DFT results

Compound & Space group & Theory & Plasma frequency [eV] & Rms Fermi velocity [×10⁵ m/s] & Resistivity times mean free path [×10⁻¹⁶ Ω m²] & Lowest plasma frequency [eV] & Highest plasma frequency [eV] & Resistivity times mean free path along best axis [×10⁻¹⁶ Ω m²] \\
\hline
MgAgGa & I4mm & r2SCAN & 7.12 & 11.5 & 12.1 & 3.41 & 8.38 & 8.99 \\
Sc2Hf3N4 & P-3m1 & r2SCAN & 2.97 & 3.56 & 21.2 & 2.96 & 2.97 & 21.1 \\
Ba2Pt5P (barium platinum phosphide) & I4mm, tetragonal & r2SCAN & 3.68 & 7.83 & 29.4 & 1.12 & 4.44 & 20.4 \\
intermetallic Cu12Zn3Ga & P4/mmm, tetragonal & r2SCAN & 8.01 & 10.2 & 8.12 & 7.77 & 8.13 & 7.80 \\